r2SCAN gives copper cadmium oxide (Cu₂Cd₂O₅) in P4₂/m, tetragonal a ΔEf of -0.8 eV atom⁻¹.

r2SCAN predicts that lithium yttrium indium fluoride (Li₃Y₂InF₁₂) in P2/c, monoclinic has a ΔEf of -3.7 eV atom⁻¹.

r²SCAN+rVV10 predicts that Ti₂VSiP₅ in P2₁/c, monoclinic has a ΔEf of -0.8 eV atom⁻¹.

r2SCAN predicts that Nb2PdSn2 in Pbcm has a ΔEf of -0.3 eV atom⁻¹.

r2SCAN predicts that GeRu₂O₅ in Pmn2₁, orthorhombic has a ΔEf of -1.3 eV atom⁻¹.

r²SCAN+rVV10 predicts that lanthanum zinc nickel sulfide (La₂ZnNiS₆) in Pc, monoclinic has a ΔEf of -1.5 eV atom⁻¹.

r2SCAN predicts that the Cs-Pt-Al compound CsPt₂Al in I4̄2d, tetragonal has a ΔEf of -0.1 eV atom⁻¹.

r2SCAN predicts that barium scandium indium nitride (Ba₃ScInN₄) in P2₁/m, monoclinic has a ΔEf of -0.9 eV atom⁻¹.

r2SCAN predicts that scandium titanium niobium oxide (ScTiNbO₆) in P4̄2₁m, tetragonal (no spin) has a ΔEf of -3.3 eV atom⁻¹.

r2SCAN gives Nb6Si in C2/m a ΔEf of -0.2 eV atom⁻¹.

PBEsol predicts that thallium silver mercury telluride (Tl₄Ag₂Hg₅Te₈) in P1̄, triclinic has a ΔEf of -0.1 eV atom⁻¹.

r²SCAN+rVV10 predicts that Ni₃CuGeSi₃ in Pm, monoclinic has a ΔEf of -0.3 eV atom⁻¹.

r2SCAN gives β-GaAlO₃ a ΔEf of -2.7 eV atom⁻¹.

r2SCAN gives YAlB2O6 in C2/c a ΔEf of -3.1 eV atom⁻¹.

r²SCAN+rVV10 gives MgAlPO in Imm2 a ΔEf of -1.8 eV atom⁻¹.

r2SCAN predicts that rock-salt MnN in Fm3̄m, cubic has a ΔEf of -0.6 eV atom⁻¹.

r2SCAN gives the Ba-Ta-Zn compound BaTa₃Zn₅ in Cmce, orthorhombic a ΔEf of -0.1 eV atom⁻¹.

r²SCAN+U predicts that titanium oxide (Ti₂O₃) in C2/m, monoclinic has a ΔEf of -3.1 eV atom⁻¹. Experiment gives Ti2O3 (β, R-3c) a formation enthalpy of -1520.9 kJ/mol (298 K).

r2SCAN gives manganese cobalt boride (Mn₂CoB) in C2/m, monoclinic a ΔEf of -0.2 eV atom⁻¹.

HSE06 predicts that NaMgZnTa2N5 in Cc has a ΔEf of -0.9 eV atom⁻¹.

r2SCAN predicts that strontium silver gallium selenide (SrAg₃GaSe₄) in Fdd2, orthorhombic has a ΔEf of -0.8 eV atom⁻¹.

r²SCAN+rVV10 predicts that NbPdS3 in C2/m has a ΔEf of -0.9 eV atom⁻¹.

r²SCAN+rVV10 gives In₂Ge₂Te₅ in Pm, monoclinic a ΔEf of -0.2 eV atom⁻¹.

rev-vdW-DF2 predicts that Sb₂Po₂Se in R3̄m, rhombohedral has a ΔEf of -0.1 eV atom⁻¹.

r2SCAN predicts that KCaGd₂Y₃O₅Cl₆ in Cm, monoclinic has a ΔEf of -3.1 eV atom⁻¹.

r²SCAN+rVV10 gives scandium tin telluride (Sc₂SnTe₅) in P1̄, triclinic a ΔEf of -0.9 eV atom⁻¹.

r2SCAN gives Mn₂Fe₂Rh₂AlB₂ in Cmmm, orthorhombic a ΔEf of -0.5 eV atom⁻¹.

r2SCAN gives calcium nickel cobalt nitride (Ca₂NiCoN₂) in Pmmm, orthorhombic a ΔEf of -0.7 eV atom⁻¹.

r²SCAN+U predicts that cubic perovskite SrCoO₃ has a ΔEf of -1.9 eV atom⁻¹.

r²SCAN+rVV10 predicts that TiPt3Sb5 in P21 has a ΔEf of -0.5 eV atom⁻¹.

r²SCAN+rVV10 predicts that Cs₄CuGaPo₄ in I222, orthorhombic has a ΔEf of -0.8 eV atom⁻¹.

r²SCAN+rVV10 gives BiRh3S6 in P21/c a ΔEf of -0.6 eV atom⁻¹.